[DFT-PBEsol] C40 NbSi₂(0001) / N-terminated rock-salt TiN(111), 7 atomic planes thick / C40 NbSi₂(0001), layers given from bottom to top, coincidence supercell of 3:7:3 surface cells, strain ≤ 3.3%, close-packed directions rotated by 17° then 17° from one crystal to the next (remark: the same calculation in r2SCAN missed its lab check; an idealized interface): work of adhesion at the bottom NbSi₂/TiN interface = 3.30 J m-2
[DFT-r2SCAN] the C40 VSi2(0001) / 4 atomic planes of hcp Ru(0001) / C40 VSi2(0001) junction, listed from the bottom up, matched at 1:3:1 surface cells, strained by up to 2.2%, close-packed rows parallel (remark: this method missed its lab check; an idealized interface): work of adhesion (between the lower VSi2 and the Ru) = 4.75 J/m²
[DFT-PBEsol] the fcc Cu(111) / 4 atomic planes of rock-salt ZrN(001) / fcc Cu(111) junction, listed from the bottom up, matched at 15:8:15 surface cells, strained by up to 1.7%, close-packed rows parallel, the two leads aligned (remark: the same calculation in r2SCAN missed its lab check; an idealized interface): interfacial work of adhesion between ZrN and the underlying Cu = 1.65 J m-2